According to r²SCAN, HfTiSnC (space group No. 186) has an interband ε2 (3 eV) of 16 and an interband ε2 (5 eV) of 13. According to r2SCAN+rVV10, Ba2Pd3SnSb4 (space group No. 115) has an interband ε2 (0.5 eV) of 91, an interband ε2 (0.75 eV) of 55, an interband ε2 (1 eV) of 20, an interband ε2 (1.25 eV) of 14, an interband ε2 (1.5 eV) of 13 and an interband ε2 (2 eV) of 14. According to r²SCAN, BiOTeSe2 (space group P4/nmm) has an interband ε2 (0.5 eV) of 29, an interband ε2 (0.75 eV) of 5.9, an interband ε2 (1 eV) of 2.3, an interband ε2 (1.25 eV) of 2.4, an interband ε2 (1.5 eV) of 6.4 and an interband ε2 (2 eV) of 7.1. According to r2SCAN+rVV10, AuAlBr5 (space group No. 15) has an interband ε2 (0.5 eV) of 0.60, an interband ε2 (0.75 eV) of 0.14, an interband ε2 (1 eV) of 0.23, an interband ε2 (1.25 eV) of 0.90, an interband ε2 (1.5 eV) of 0.99 and an interband ε2 (2 eV) of 0.83. According to r²SCAN, MgZn (space group No. 65) has an interband ε2 (0.5 eV) of 67, an interband ε2 (0.75 eV) of 93, an interband ε2 (1 eV) of 73, an interband ε2 (1.25 eV) of 55, an interband ε2 (1.5 eV) of 33 and an interband ε2 (2 eV) of 17. According to r²SCAN, Y4Ru3Ag (space group No. 123) has an interband ε2 (0.5 eV) of 72, an interband ε2 (0.75 eV) of 41, an interband ε2 (1 eV) of 29, an interband ε2 (1.25 eV) of 25, an interband ε2 (1.5 eV) of 21 and an interband ε2 (2 eV) of 14. According to r²SCAN, CaRh3GaSi (space group No. 187) has an interband ε2 (0.5 eV) of 20, an interband ε2 (0.75 eV) of 31, an interband ε2 (1 eV) of 36, an interband ε2 (1.25 eV) of 19, an interband ε2 (1.5 eV) of 20 and an interband ε2 (2 eV) of 14. At the r²SCAN level, BaMg2IrZn (space group P4/mmm) shows an interband ε2 (3 eV) of 11 and an interband ε2 (5 eV) of 4.8. According to r2SCAN+rVV10, Sc3Te2Se2 (space group No. 12) has an interband ε2 (3 eV) of 8.3 and an interband ε2 (5 eV) of 7.2. At the r²SCAN level, Ta3MoCr8 (space group No. 156) shows an interband ε2 (3 eV) of 26 and an interband ε2 (5 eV) of 14. At the r²SCAN level, NdRh3C (space group No. 221) shows an interband ε2 (0.5 eV) of 18, an interband ε2 (0.75 eV) of 22, an interband ε2 (1 eV) of 23, an interband ε2 (1.25 eV) of 22, an interband ε2 (1.5 eV) of 20 and an interband ε2 (2 eV) of 21. According to r²SCAN, Mg5Ni6Si (space group No. 71) has an interband ε2 (0.5 eV) of 54, an interband ε2 (0.75 eV) of 25, an interband ε2 (1 eV) of 20, an interband ε2 (1.25 eV) of 16, an interband ε2 (1.5 eV) of 14 and an interband ε2 (2 eV) of 12. At the r²SCAN level, CaCuAlSi2 (space group No. 119) shows an interband ε2 (0.5 eV) of 18, an interband ε2 (0.75 eV) of 12, an interband ε2 (1 eV) of 13, an interband ε2 (1.25 eV) of 12, an interband ε2 (1.5 eV) of 12 and an interband ε2 (2 eV) of 18. At the r²SCAN level, Cu3Ag (space group No. 65) shows an interband ε2 (3 eV) of 6.1 and an interband ε2 (5 eV) of 5.1. At the r²SCAN level, PtInGa3 (space group No. 11) shows an interband ε2 (3 eV) of 15 and an interband ε2 (5 eV) of 5.8. At the r2SCAN+rVV10 level, CuPdTe3 (space group P21/m) shows an interband ε2 (3 eV) of 6.6 and an interband ε2 (5 eV) of 6.7.